* P substituted at Si sites of the B20 CoSi(001)/WC-type TaN(0001) coincidence interface, Ta-terminated on the TaN side, lowest-energy site, one solute atom per 1.54 nm², 8:21 surface unit cell match, twist angle 0°, TaN strain -0.5% and -1.5%: DFT (r2SCAN) (remark: an idealized interface, with no sites tried inside the TaN; r2SCAN probably overstates its magnetism; the host has moments that may be an artifact; the interface was relaxed in a higher electronic state) d_min(P-Co) at the P solute 2.16 angstrom, d_min(P-Ta) at the P solute 2.37 angstrom, d_min(P-Si) at the P solute 2.46 angstrom, net Bader charge of the P solute -0.59 e, Voronoi volume of the P solute 11.2 Å3